Computed values

| compound | space group | theory | average Cl nearest-neighbor distance [Å] |
|---|---|---|---|
| monoclinic BaHCl2 | P2/m | DFT-r2SCAN | 2.938 |